First-principles data

Crystal; Symmetry; Method; Position of the lowest-energy 4f-5d absorption band of Eu(II) [eV]; Photon energy of the Eu²⁺ 5d–4f luminescence [eV]
rhombohedral ordered Na0.5Li0.5H; R-3m; r²SCAN+U ΔSCF, scaled to measurement; 1.90; 1.52
cubic ordered Na0.25Li0.75I; Pm-3m; r²SCAN+U ΔSCF, scaled to measurement; 2.85; 2.76
BaCaSiSeS3; Pnma; r²SCAN+U ΔSCF, scaled to measurement; 2.79; 2.40